{"formula": "Hg4MgS3Te2", "sg": "R3m", "xc": "PBEsol", "frequency of the lowest Γ-point optical mode (negative values denote imaginary frequencies) [cm-1]": 15.32}
{"formula": "Ag3NaSe4Zr", "sg": "P-43m", "xc": "optB88-vdW", "remark": "doubtful: it includes the strain energy of another functional's geometry", "heat of formation [eV atom⁻¹]": -0.69}
{"formula": "Ga2MgTe4", "sg": "P-42m", "xc": "PBEsol", "bulk elastic modulus [GPa]": 32}
{"formula": "Ge3C", "sg": "R-3m", "xc": "PET-OMat-S (machine-learned potential)", "Voigt–Reuss–Hill shear modulus [GPa]": 44.28, "VRH-averaged elastic modulus E [GPa]": 109.4, "elastic constant C11 [GPa]": 114.9, "elastic constant C12 [GPa]": 24.64, "elastic constant C13 [GPa]": 46.08, "elastic constant C33 [GPa]": 180.3}